DFT results

We ran B3LYP-D4/C-PCM on the first transition state in the aqueous oxidation of the Si-Si bond of SiH(SiH3)F-SiH3 (a cluster model of silicon) by H2O2 (3 further explicit waters, etchant at 1 mol/L, multistep oxidation; at this point: Si-O forms and H transfer) and found that its Si-Si bond distance (bond to the leaving group) is 2.354 angstrom, its imaginary frequency magnitude is 308 cm-1, its internuclear distance of the nascent Si–O bond is 1.989 angstrom and its angle of the bond being formed to the leaving-group bond is 90 deg.

We ran RPBE on CuS2 (Pnnm) (remark: not checked against measurements) and found that its (ħω_p,a)² is 28.2 eV², its ħ²ω_p² (Drude, E ∥ b) is 17.0 eV² and its ħ²ω_p² (Drude, E ∥ c) is 20.1 eV².

When the reaction CH3O3S* + H* → MeSO3H at a full inhibitor layer of methanesulfonic acid (bound by MeSO3H + NH2* → CH3SO3* + NH3; 3.4 per nm²) on amorphous Si3N4 film surface with NH2 and NH site densities of 4.3 and 4.3 nm⁻², respectively (1.16 nm² periodic slab model) is calculated with optB88-vdW//r2SCAN+rVV10 (remark: r2SCAN+rVV10 missed its lab check on layers' densities and losses; a lower path may exist; its edge-sharing tetrahedra may be unusually reactive; one patch of a glass that a learned potential made; the slab has a lower form), the E_a is 3.03 eV.

When a rearranged form of bare monoclinic HfO2(001), after replacing 11.4 O per nm² by 2 F each (1.05 nm² cell) is calculated with r2SCAN+rVV10 (remark: a rebuilt layer, which a real surface needn't reach), the mean Bader charge of added F bonded to 2 Hf is -0.76 e and the mean F-Hf bond distance for added F coordinated to 2 Hf is 2.104 angstrom.

When TiCpCl3 adsorbed on Si-terminated C54-TiSi2(111) is calculated with rev-vdW-DF2 (remark: this method missed its lab check), the chemisorption or physisorption energy (negative if bound) is -0.59 eV and the formation energy (reference phases: Ti(s), CH4(g), HCl(g), H2(g)) is 0.55 eV.

When the reaction O-H* + SiH3(NMe2) → O-SiH3* + HNMe2 (first ligand exchange) on α-cristobalite SiO2(101) with 4.9 single silanols per nm² (1.63 nm² cell) is calculated with transition-state theory on r2SCAN+rVV10 (remark: this method missed its lab check on barriers), the decadic logarithm of the rate of passage over the barrier (s⁻¹ per empty site) starting from gas at 1 Torr and 100 °C is 3.8, the decadic logarithm of the rate of passage over the barrier (s⁻¹ per empty site) starting from gas at 1 Torr and 200 °C is 3.0, the decadic logarithm of the rate of passage over the barrier (s⁻¹ per empty site) starting from gas at 1 Torr and 300 °C is 2.5, the decadic logarithm of the rate of passage over the barrier (s⁻¹ per empty site) starting from gas at 1 Torr and 400 °C is 2.1, the decadic logarithm of the unimolecular rate constant (s⁻¹) for reaction of the adsorbed complex at 100 °C is 6.2 and the decadic logarithm of the unimolecular rate constant (s⁻¹) for reaction of the adsorbed complex at 200 °C is 7.3.

We ran r2SCAN+rVV10 on the etch step *TaCl4 + *Cl → TaCl5(g) (the Ta is an adatom, and takes Cl from the terrace) on Ta(110) with 4.9 Cl per nm² on its terrace (1.23 nm² cell) and found that its zero-point energy correction to the reaction energy, products separated is -0.01 eV.

When a neutral Ti atom interacting with a neutral As atom in vacuum (lowest electronic state obtained, classical binary collision, repulsive part of the potential only, titanium on arsenic at rest, incident energy in the lab frame) is calculated with scalar-relativistic r2SCAN (remark: not checked against measurements), the nuclear stopping cross section at 164 eV is 296 eV Å², the nuclear stopping cross section at 492 eV is 537 eV Å², the nuclear stopping cross section at 1639 eV is 893 eV Å² and the nuclear stopping cross section at 4917 eV is 1350 eV Å².

When interstitial P in 1T-HfS2 (P-3m1) is calculated with r2SCAN+rVV10 with HSE06 band edges (remark: a lower state may be missing; a further charge may be stable), the lowest thermodynamically stable charge state is -1 e.

We ran r2SCAN-D4/SMD//B3LYP-D4 with no outer waters on the aqueous conversion of [Cu(C2H7NO)(H2O)2]⁺ (T-shaped, singlet, ligand bound by 1 amine N, protonated at alcohol O) to [Cu(C2H7NO)(H2O)]⁺ (T-shaped, singlet, ligand bound by 1 alcohol OH and 1 amine N, protonated at coordinated alcohol O) (balanced by liquid water; ligand, in any protonation state: ethanolamine) (remark: not checked against measurements) and found that its change in standard Gibbs free energy at 25 °C is -8.0 kJ mol⁻¹.

When S migration by the interstitial mechanism in CuAl2 (I4/mcm) (in the fastest direction, along [001]) is calculated with PBEsol + harmonic transition-state theory on rescaled r2SCAN geometries and vibrations (remark: not checked against measurements; most of the impurity would be trapped at vacancies, so a measured diffusivity would be lower), the base-10 logarithm of the diffusivity D (m²/s) at 100 °C is -19.7, the base-10 logarithm of the diffusivity D (m²/s) at 400 °C is -13.5, the base-10 logarithm of the diffusivity D (m²/s) at 800 °C is -10.7, the Arrhenius activation energy E_a of diffusion at 400 °C is 1.02 eV and the log10 D_0 (D_0 in m²/s, T = 400 °C) is -5.9.

We ran HSE06 ΔSCF on r2SCAN+rVV10 geometries on an O atom (in C3H7O; bonded to C, and to Si of the surface) of reacted acetone (turned into C3H7O (with H from the slab, on Si)) on Si(100)-(2×1) with two H atoms per dimer, one at each end (θ = 0.85 nm⁻²) (remark: other products may be lower) and found that its oxygen 1s ionisation energy referred to the adsorbate-free surface's vacuum level after calibration against a single measured line is 536.02 eV.